crystal  symmetry  case  theory  remark  result
Si at the (112̄1)[11̄00] symmetric tilt grain boundary in hcp Ru  -  solute coverage of 1.19 nm⁻²  RPBE  the same calculation in r2SCAN missed its lab check  E_seg at the most stable site (reference: most stable site in bulk Ru, negative = bound) -0.71 eV
zincblende GaP  -  vacancy-mediated Al diffusion on the Ga sublattice, path: the lowest for long-range travel, charge -3  r²SCAN  a rival form or path lies close; not checked against measurements  minimum eigenvalue of ΔPij = Pij(saddle) − ⟨Pij(ground state)⟩, averaged over orientations, P being the elastic dipole tensor (positive for expansion) -4.2 eV; intermediate principal value of the saddle-point elastic dipole tensor relative to the orientation-averaged ground state (positive = expansive) -1.0 eV; largest eigenvalue of ΔPij = Pij(saddle) − ⟨Pij(ground state)⟩ averaged over orientations (positive for lattice expansion) 5.5 eV
gas-phase dissociation RhCp(cod)⁺ → RhCp + cod⁺  -  cod: 1,5-cyclooctadiene  ωB97M-V//ωB97X-D3(BJ)  not checked against measurements  energy of dissociation at 0 K 5.41 eV
β-N₄Si₃  P6₃/m  Pd on the Si site (Pd_{Si}), M_tot = 2 μ_B at q = -2, M_tot = 1 μ_B at q = -3  r²SCAN  other motions may carry the capture; one vibration describes it poorly; such barriers missed their lab check, and real ones can be far lower  activation barrier for capture of an electron at charge -2, Marcus model 0.03 eV
β-Ga₂O₃:H (C2/m, [H] = 9.5×10²⁰ cm⁻³, on 1.67% of O sites)  -  charge-neutral periodic doping, site bonded to 3 gallium atoms (1 tetrahedral), cell fixed to the undoped r2SCAN lattice, dopant site symmetry m, no spin-orbit interaction  HSE06 on r2SCAN geometries  this method missed its lab check; another form is close in energy, and other methods may prefer it  calculated shift in bandgap energy from the undoped to the doped crystal (host-like band edges) 0.031 eV
gas-phase EI fragmentation pathway SiClBrI + e⁻ → SiClI + Br⁺ + 2e⁻  -  -  B2GP-PLYP-D3(BJ)//ωB97X-D3(BJ)  not checked against measurements  thermodynamic threshold (T = 0 K) 13.92 eV
amorphous In-Ga-Zn-O (In:Ga:Zn = 2:1:1)  -  Zn atom (neighbours O at 1.92, 1.95, 2.06 and 2.07 Å; H at 1.90 Å; nearest metal Zn at 3.04 Å; 1.9 Å from the defect) at interstitial H (charge 0; as H on metal; nearest metals Zn at 1.8 Å, Zn at 1.9 Å, In at 2.0 Å, Zn at 2.4 Å and Ga at 3.2 Å)  HSE06 on r2SCAN geometries  a learned potential made the glass; the isotropic part lacks core polarization; this form is never the stable one in HSE06  isotropic value of the ⁶⁷Zn hyperfine A tensor -19.9 MHz; ⁶⁷Zn hyperfine coupling Axx (smallest-magnitude principal value) -13.5 MHz; intermediate-magnitude principal value of the ⁶⁷Zn hyperfine tensor -20.0 MHz; largest-magnitude ⁶⁷Zn A-tensor principal component -26.2 MHz
wurtzite OZn  -  F at an interstitial site (Fᵢ), ground-state configuration along the migration path  HSE  a rival form or path lies close; not checked against measurements  ΔV_rel (q = -1, EF = EV) 6.4 Å³; relaxation volume in charge state -1 with the Fermi level at the conduction band minimum 3.8 Å³
Ni2Ta9S6  P-62m  r2SCAN structure  r2SCAN + Boltzmann transport with a constant relaxation time  this method missed its lab check on Hall coefficients for a constant mean free path; so anisotropic that a polycrystal's value can lie far from the mean  normal Hall coefficient at 295 K (low field along a, negative for n-type conduction) -3.58 ×10⁻¹⁰ m³/C; ordinary Hall coefficient R0 in the low-field limit (T = 295 K, H ∥ c, negative for electrons) -41.5 ×10⁻¹⁰ m³/C; directional mean of the ordinary Hall coefficient for ωcτ ≪ 1 at 295 K (RH < 0 for electrons) -16.2 ×10⁻¹⁰ m³/C
gaseous RuI(CO)3  -  name: tricarbonyliodoruthenium  ωB97M-V//ωB97X-D3(BJ)  -  spin degeneracy of the electronic ground state 2
loss of one H atom from adsorbed CH₃ to the Rh(211) surface, leaving CH₂* and H*  -  -  RPBE//rev-vdW-DF2  not checked against measurements  reaction energy E_rxn, non-interacting separate adsorbates -0.03 eV
CH3C(CH2)CH3 adsorbed on Al-terminated Al3Ti(110)  -  -  r2SCAN+rVV10//rev-vdW-DF2  the same calculation in rev-vdW-DF2 missed its lab check  E_ads (negative if bound) -0.56 eV; formation energy relative to CH₄(g) and H₂(g) 3.14 eV